Calculated properties

According to optB86b-vdW, Pt₅InAl₄ [P4/mmm, No. 123] (on the lattice of Rh5InAl4) has a near-Fermi-level density of states (DOS, window half-width ≈ 0.2 eV) of 0.305 states/eV per atom. According to vdW-DF2, SnSe₂ [I4̄2d, No. 122] (-3% uniaxial strain along [110]) (remark: doubtful: it relaxed to a cell whose proportions differ from the given one's by over 8%; without LO-TO splitting) has an ω_max(Γ) of 206 cm-1. According to PBEsol, Y2S2Se [Immm] has a volume of 27 Å³ per atom. According to PBEsol, tetragonal scheelite BiVO₄ [I4₁/a, No. 88] (+3% biaxial strain in the (110) plane) has an E(ε) − E(0) of 13.91 meV atom⁻¹ and a mean in-plane normal stress in the tension-positive convention of 5.624 GPa. According to HSE12s, In₄AlP₄Bi [Imm2, No. 44] (remark: doubtful) has a calculated band gap of 0.2 eV. At the SevenNet-l3i5+D3(BJ) (machine-learned potential) level, LaScCu₂O₄ [P3̄m1, No. 164] shows a C44 of 6.56 GPa, a ν (Hill average) of 0.410, a vL (polycrystal) of 5.148 km s⁻¹, an isotropic aggregate VS of 2.013 km s⁻¹ and a θD^el of 272.9 K. According to rev-vdW-DF2, LiGaSeS [I2₁2₁2₁, No. 24] has a conduction-band effective mass of 0.27 m_e. At the optB88-vdW level, NiCuAl2 [P3m1] shows a volume of 14 Å³ per atom. At the HSE06 level, Cd2Hg2SSe3 [Pm] shows a calculated band gap of 0.8 eV. According to rVV10, MgGeTe₂ [P6₃mc, No. 186] has a volume of 33 Å³ per atom. At the PBEsol level, AgSn₂Te₃ [Immm, No. 71] (+3% uniaxial strain along [010], other dimensions held) shows a near-Fermi-level density of states (DOS, window half-width ≈ 0.2 eV) of 0.391 states/eV per atom, an E(ε) − E(0) of 8.158 meV atom⁻¹ and an applied uniaxial stress (σ > 0 for tension) of 2.894 GPa. According to DD-PBE0, NaLuPo₂ [R3̄m, No. 166] (+1.6% uniaxial strain along [11-20]) has a calculated band gap of 1.7 eV. According to LDA, AuZn₂AlTe₄ [I4̄2m, No. 121] has a reciprocal of the direction-averaged inverse hole effective mass of 0.151 m_e. According to r2SCAN, chalcopyrite ZnSnP2 [I-42d] (+0.8% uniaxial strain along [001]) has a lowest optical phonon frequency at Γ (imaginary shown as negative) of 86.40 cm-1. According to r2SCAN, GeSnSe₂ [P4/mmm, No. 123] has a formation enthalpy of -0.2 eV/atom. At the HSEsol level, BaAg₃Sn [Fmm2, No. 42] shows a near-Fermi-level density of states (DOS, window half-width ≈ 0.4 eV) of 0.328 states/eV per atom.